With DD-PBE0 on HSE06 geometries, we obtain for Co on Zn's site in wurtzite ZnO (P63mc) (charge +1, spin 2, about Cs symmetry, nucleus: Zn with 4 O at 1.96 to 2.03 Å, 3.23 Å from the atom with the most spin, mean of 2 alike) (remark: the isotropic part lacks core polarization) an isotropic ⁶⁷Zn hyperfine coupling a of -0.36 MHz and an axial ⁶⁷Zn hyperfine coupling b (A∥ = a + 2b) of 0.21 MHz.